Simulation summary

[r2SCAN meta-GGA] La2ScFeO6 (space group P-1), neutral Li interstitial, 30-atom cell, from the pure elements (remark: not the ground state): formation energy = 1.8 eV
[PET-OMat-S (machine-learned potential)] HfPt3Se5Te3 (space group P3m1), neutral Pt vacancy (site 3 of 3), 36-atom cell, from the pure elements (remark: doubtful: it includes the strain energy of another functional's geometry): formation energy = 2.6 eV
[DFT (PBEsol)] Ca₂NiPt₃Si₄ (space group P-4m2, tetragonal), neutral Si vacancy (V_Si) (site 2 of 3), relative to the pure elements, supercell of 30 atoms: formation energy = 1.6 eV
[PET-OMAD-S (machine-learned potential)] Ag₂Al₈Cu₃ (space group Cmmm, orthorhombic), neutral Al vacancy (V_Al) (10-fold site), relative to the pure elements, supercell of 26 atoms: formation energy = 1.3 eV
[HSE06 hybrid DFT] Au₃Ca₄Sb (space group I4/mmm, tetragonal), neutral Sb vacancy (V_Sb), relative to the pure elements, supercell of 32 atoms (remark: doubtful: it includes the strain energy of another functional's geometry): formation energy = 2.1 eV
[DFT (PBEsol)] Ba3Ti2PbO9 (space group Amm2), neutral Ba vacancy (site 2 of 2), 30-atom cell, from the pure elements: formation energy = 9.4 eV
[HSE06+D3(BJ)] Bi₂Sb₄Se₃Te₆ (space group P3m1, trigonal), neutral Sb vacancy (V_Sb) (site 2 of 4), relative to the pure elements, supercell of 45 atoms (remark: doubtful: it includes the strain energy of another functional's geometry): formation energy = 2.5 eV
[DFT (PBEsol)] ordered PbHf₀.₅Ti₀.₅O₃ (space group Cm, monoclinic), neutral O vacancy (V_O) (site 1 of 4), relative to the pure elements, supercell of 30 atoms: formation energy = 4.6 eV
[optB88-vdW] ordered In₁.₅Ga₀.₅NAs (space group Cm, monoclinic), neutral H interstitial (Hᵢ), relative to the pure elements, supercell of 48 atoms (remark: doubtful: it includes the strain energy of another functional's geometry): formation energy = 0.4 eV
[rev-vdW-DF2] HfNW (space group P3m1, trigonal), neutral W antisite on the Hf site (W_Hf), relative to the pure elements, supercell of 27 atoms (remark: doubtful: it includes the strain energy of another functional's geometry): formation energy = 2.4 eV
[r2SCAN+D3(BJ)] Li₂Rb₂Te₄Zr (space group C2, monoclinic), neutral Li vacancy (V_Li) (site 2 of 2), relative to the pure elements, supercell of 36 atoms (remark: doubtful: it includes the strain energy of another functional's geometry): formation energy = 2.8 eV
[DFT-LDA] Ag₃C₆CdKN₆ (space group P312, trigonal), neutral Ag vacancy (V_Ag), relative to the pure elements, supercell of 34 atoms (remark: doubtful: it includes the strain energy of another functional's geometry): formation energy = 2.1 eV
[rVV10] MoSnTe₄ (space group P-6m2, hexagonal), neutral Sn antisite on the Te site (Sn_Te) (next to 3 Sn), relative to the pure elements, supercell of 24 atoms (remark: doubtful): formation energy = -0.4 eV
[MACE-MPA-0 (machine-learned potential)] BPSe₄ (space group I-4, tetragonal), neutral Se antisite on the B site (Se_B), relative to the pure elements, supercell of 30 atoms: formation energy = 0.9 eV
[HSE06 hybrid DFT] As₄AuCa₂Pd₃ (space group P-4m2, tetragonal), neutral As vacancy (V_As) (site 3 of 3), relative to the pure elements, supercell of 40 atoms (remark: doubtful: it includes the strain energy of another functional's geometry): formation energy = 2.2 eV
[DFT (PBEsol)] ordered SnS₁.₅Te₀.₅ (space group P3m1, trigonal), neutral Sn self-interstitial (Snᵢ), relative to the pure elements, supercell of 24 atoms (remark: doubtful: it includes the strain energy of another functional's geometry): formation energy = -0.4 eV